Crystal, Space group, Theory, Remark, Total magnetic moment per atom [μB/atom]
LaTaCuSi, Amm2, DFT-r2SCAN, the magnetic order is undecided, 0.02
MgBe3SiB3P3O18, P-6c2, DFT-HSE06, -, 0.00
MnBe3, R-3m, DFT-r2SCAN, -, 0.00
AcAgO2, R-3m, DFT-r2SCAN, -, 0.00
CdMoTe2, Cm, r2SCAN+rVV10, -, 0.00
DyNiPtO4, P-1, r2SCAN+U, 4f moments left out, 0.04
ZnBe2Se3, Cc, r2SCAN+rVV10, -, 0.00
BaAuInO4, C2/c, DFT-r2SCAN, -, 0.00
Mg7NiMn6O14, R-3, r2SCAN+U, -, 0.00
Sc2SiSe5, Imm2, r2SCAN+rVV10, -, 0.00
SnGe2Si, P-3, DFT-r2SCAN, -, 0.00
Cs2Se2O7, C2/c, DFT-r2SCAN, -, 0.00
ScMnNi4, F-43m, DFT-r2SCAN, -, 0.94
Ga3Br5, Cc, r2SCAN+rVV10, -, 0.00
FeN (iron mononitride), Cmcm, DFT-r2SCAN, -, 0.00
ScZrPS6, C2/c, r2SCAN+rVV10, -, 0.00
WOI2, P-1, r2SCAN+rVV10, -, 0.00
Co2GaF7, P21212, r2SCAN+U, -, 0.00
YNiAuZn3, R3m, DFT-r2SCAN, -, 0.00
BeGa2SiP4, I-4, r2SCAN+rVV10, -, 0.00
Cr2NbN2, P-3, r2SCAN+rVV10, -, 0.00
W4MnSi2, Immm, DFT-r2SCAN, -, 0.00
YGeO3, Cc, DFT-r2SCAN, -, 0.00
SrZnGa2S5, P2_1, DFT-r2SCAN, -, 0.00
YIn2N3, P-3m1, r2SCAN+rVV10, -, 0.00
Cu6Sn, P2_1/m, DFT-r2SCAN, -, 0.00
V2Ni, Cmmm, DFT-r2SCAN, -, 0.00
Sr5P2O2, Pbam, r2SCAN+rVV10, -, 0.00
Mn4N3, C2/m, DFT-r2SCAN, -, 0.00
Mn4Pt2Zn2C, P4/mmm, DFT-r2SCAN, -, 0.00
FeWO4Cl, P4/nmm, r2SCAN+U+rVV10, -, 0.00
MgTaN2, Ama2, DFT-r2SCAN, -, 0.00